First-principles data

- a single Cr adatom on Au(100): RPBE (remark: the same calculation in r2SCAN+rVV10 missed its lab check on barriers) lowest hopping diffusion barrier 0.659 eV, barrier for replacement of a surface-layer atom by the adatom (exchange process) 0.152 eV
- single Ta atom adsorbed on the W(110) surface at a biaxial tensile strain of 3%: RPBE (remark: not checked against measurements) lowest hopping diffusion barrier 0.771 eV
- indium adatom on aluminum (111): r²SCAN+rVV10 (remark: this method missed its lab check on barriers) lowest hopping diffusion barrier 0.036 eV
- hydrogen adatom on ruthenium (10-10): GGA-PBEsol (remark: the same calculation in r2SCAN+rVV10 missed its lab check on barriers) lowest hopping diffusion barrier 0.128 eV
- germanium adatom on hafnium (0001): GGA-PBEsol (remark: the same calculation in r2SCAN+rVV10 missed its lab check on barriers) lowest hopping diffusion barrier 0.211 eV
- bismuth adatom on rhodium (111): GGA-PBEsol (remark: the same calculation in r2SCAN+rVV10 missed its lab check on barriers) lowest hopping diffusion barrier 0.167 eV
- isolated Co adatom on Cu(111) with 25% Sb in the top layer: r²SCAN+rVV10 (remark: not checked against measurements; the added element's arrangement is assumed) lowest hopping diffusion barrier 0.319 eV
- bismuth adatom on nickel (100): RPBE (remark: the same calculation in r2SCAN+rVV10 missed its lab check on barriers) lowest hopping diffusion barrier 0.579 eV